Simulation summary

* Ta₃CrGa₂C₂ in P3m1, #156: DFT (r2SCAN) maximum ρλ over the transport axes 169 ×10⁻¹⁶ Ω m²
* HfCoNiCu in Pmmm, #47: DFT (r2SCAN) maximum ρλ over the transport axes 52.4 ×10⁻¹⁶ Ω m²
* In₇Sn₂ in P3̄1m, #162: DFT (r2SCAN) maximum ρλ over the transport axes 8.48 ×10⁻¹⁶ Ω m²
* Y₄AgIn in P4/mmm, #123: DFT (r2SCAN) maximum ρλ over the transport axes 37.3 ×10⁻¹⁶ Ω m², transport spin polarization -5 %